DFT results

[rVV10] Cd-Sn compound Cd7Sn (Fm-3m, No. 225), fixed Ag7Sn cell: average DOS within approximately ±0.2 eV of the Fermi level = 0.318 states/eV per atom
[DFT (PBEsol)] ZnSnSeO6 (P312): Hill-averaged shear modulus G_H = 44.17 GPa, Young's modulus (Voigt–Reuss–Hill average) = 119.7 GPa, C11 = 285.4 GPa, C12 = 149.8 GPa, C13 = 65.95 GPa